Simulation summary

## HfMnAl intermetallic (Amm2, #38)
r2SCAN meta-GGA results
formation energy: -0.39 eV per atom

## Ca₂PaF₁₁ (calcium protactinium fluoride) (Ibam, #72)
r2SCAN meta-GGA results
formation energy: -3.50 eV per atom

## Y₂MgIrO₆ (yttrium magnesium iridium oxide) (R3, #146)
r2SCAN meta-GGA results
formation energy: -2.73 eV per atom

## La₄PtAl intermetallic (P2₁/m, #11)
r2SCAN meta-GGA results
formation energy: -0.55 eV per atom

## Sr₂CaPt₄In₃ intermetallic (P4̄m2, #115)
r2SCAN meta-GGA results
formation energy: -0.81 eV per atom

## Sc₁₂IrIn₃ intermetallic (P4/mmm, #123)
r2SCAN meta-GGA results
formation energy: -0.38 eV per atom

## Ti6CCl14 (Cmce)
r²SCAN+U results
formation energy: -1.71 eV per atom

## Cs₃InGa₈ intermetallic (I4̄m2, #119)
r2SCAN meta-GGA results
formation energy: -0.23 eV per atom

## Bi2NiPtO6 (R3)
r²SCAN+U results
formation energy: -1.14 eV per atom

## RbBa₂PuI₈ (rubidium barium plutonium iodide) (P2/m, #10)
r²SCAN+U results
formation energy: -1.78 eV per atom

## CaCrF₅ (calcium chromium fluoride) (Immm, #71)
r²SCAN+U results
formation energy: -3.54 eV per atom

## Ba2CuPO (P21/m)
r2SCAN meta-GGA results
formation energy: -1.57 eV per atom